| Compound | Symmetry | System | Functional | Result |
|---|---|---|---|---|
| MgCdSi2As4 | I-4 | Co on Si's site | the study of a defect (r2SCAN, along one configuration coordinate) | full width at half maximum of the defect emission at 300 K 0.17 eV |
| monoclinic AgHg2InS4 | Cm, No. 8 | vanadium dopant on an In site | the study of a defect (r2SCAN+rVV10, along one configuration coordinate) | full width at half maximum of the defect emission at 300 K 0.25 eV; total Huang-Rhys (HR) factor of the defect centre 8.4 |
| moganite (O2Si) | - | vanadium dopant on a Si site | the study of a defect (r2SCAN, along one configuration coordinate) | full width at half maximum of the defect emission at 300 K 0.86 eV; total Huang-Rhys (HR) factor of the defect centre 9.3 |
| monoclinic Ag2Ga2S3Se | C2, No. 5 | Cr_Ga defect | the study of a defect (r2SCAN, along one configuration coordinate) | full width at half maximum of the defect emission at 300 K 0.32 eV; total Huang-Rhys (HR) factor of the defect centre 10.6 |
| monoclinic ordered Sc0.25Al0.75N | Cm, No. 8 | Hg_Al defect | the study of a defect (r2SCAN, along one configuration coordinate) | full width at half maximum of the defect emission at 300 K 0.45 eV; total Huang-Rhys (HR) factor of the defect centre 6.1 |
| tetragonal ordered Zr0.75Ti0.25O2 | I-42m, No. 121 | Sb_Ti defect | the study of a defect (r2SCAN, along one configuration coordinate) | full width at half maximum of the defect emission at 300 K 0.65 eV; total Huang-Rhys (HR) factor of the defect centre 16.0 |
| rhombohedral Li8Nb7O24Ta | R3, No. 146 | Rh_Ta defect | the study of a defect (r2SCAN, along one configuration coordinate) | full width at half maximum of the defect emission at 300 K 0.59 eV; total Huang-Rhys (HR) factor of the defect centre 8.1 |
| monoclinic Ag2GeHgSSe3 | Cm, No. 8 | Ni_Ag defect | the study of a defect (r2SCAN+rVV10, along one configuration coordinate) | full width at half maximum of the defect emission at 300 K 0.23 eV; total Huang-Rhys (HR) factor of the defect centre 7.2 |
| tetragonal YOF | P4/nmm | Mg on Y's site | the study of a defect (r2SCAN, along one configuration coordinate) | full width at half maximum of the defect emission at 300 K 0.80 eV; total Huang-Rhys (HR) factor of the defect centre 32.3 |
| monoclinic O24Pb8Ti3Zr5 | Pm, No. 6 | Sc_Zr defect | the study of a defect (r2SCAN, along one configuration coordinate) | full width at half maximum of the defect emission at 300 K 0.58 eV; total Huang-Rhys (HR) factor of the defect centre 18.0 |